Calculated properties

formula; symmetry; system; method; remark; result
MnFe2SiGe; Pmma, orthorhombic; -; PBEsol+DMFT; -; "max. long-lived d moment (PM state) 2.939 μ_B; largest unscreened (instantaneous) d-shell local moment 3.235 μ_B"
NaBiTi2O6; R3, rhombohedral; under biaxial strain of -2.4% in the (0001) plane; DFT (PBEsol); -; cell volume per atom 11.2 Å³/atom
stannite-type CuMn2InSe4; I-42m, tetragonal; +1% [110] uniaxial strain; vdW-DF-C09; -; net magnetization 0.00 Bohr magnetons per atom
NaBiSn2O6; Cmm2; -; DFT (PBEsol); -; CBM effective mass 0.32 m0
AgAlO2; P63/mmc; +1.2% shear strain between [11-20] and [1-100]; r2SCAN meta-GGA; doubtful: two programs disagree under PBEsol; mh* (harmonic average over directions) 3.056 m0
L12 NbCo3; Pm-3m, cubic; uniaxial [001] strain of +1.6%, laterally clamped; DFT (PBEsol); -; "density of states within about 0.2 eV of the Fermi energy 0.971 states/eV per atom; ⟨vF⟩ 2.625 10⁵ m/s; energy relative to the unstrained structure 3.614 meV atom⁻¹; uniaxial stress (+ tensile, − compressive) 6.180 GPa"
MoRh6Ga; P4/mmm, tetragonal; +1.2% [100] uniaxial strain; SevenNet-0 (machine-learned potential); -; "energy relative to the unstrained structure 0.956 meV atom⁻¹; uniaxial stress (+ tensile, − compressive) 1.726 GPa"
C6H18AlCl3N2; Pnma, orthorhombic; +1% [100] uniaxial strain; optB88-vdW; doubtful: the result may have an error that comes from the set-up or the analysis; CBM effective mass 1.35 m0
Hf4InGaN2; P-6m2, hexagonal; -; DFT (PBEsol); -; density of states within about 0.2 eV of the Fermi energy 0.306 states/eV per atom
D1a WNi4; -; -; PBEsol+DMFT; -; "max. long-lived d moment (PM state) 0.092 μ_B; largest unscreened (instantaneous) d-shell local moment 1.043 μ_B; mass enhancement m*/m 1.379"
Y2Si2O7; Fd-3m, cubic; uniaxial [110] strain of +1%, laterally clamped; r2SCAN meta-GGA; doubtful; CBM effective mass 1.35 m0
La3B2C2O2; C2/m, monoclinic; -; SCAN; -; density of states within about 0.2 eV of the Fermi energy 0.188 states/eV per atom
CsBe4As3; P4/mmm, tetragonal; -; AM05; -; cell volume per atom 18.5 Å³/atom
PdNb2Te6; C2/m, monoclinic; -1.5% [010] uniaxial strain; r²SCAN+rVV10; -; "unit-cell edge length a 13.80 Å; lattice parameter b 3.521 Å; lattice parameter c 11.29 Å; ρ_calc 7.210 g/cm^3; average nearest-neighbor distance 2.718 Å; minimum first-shell coordination distance d_min of Pd 2.626 Å"
Sc2S2Se; R-3m, rhombohedral; -; HSE03; -; calculated band-gap energy 2.53 eV
Sr2Ga2Bi; Cmmm, orthorhombic; under biaxial strain of +1% in the (001) plane; MS0; -; calculated band-gap energy 0.00 eV